[PBEsol ΔSCF on r2SCAN+rVV10 geometries] bare Ir(111), surface Ir atom (bonded to 9 Ir, and to Mo of the adsorbate; level with the adsorbate-free surface's top heavy atom) beside intact adsorbed MoOCl4, coverage 0.98 per nm² (remark: its lab check passed, but had no case like this; partly dissociated, with a bond stretched by over 18%; at best metastable, as a reacted form is lower): Ir 4f7/2 core-level binding energy (CLBE, Fermi-level reference, aligned to one measured peak) = 60.54 eV, XPS chemical shift of Ir 4f7/2 from the substrate component = -0.27 eV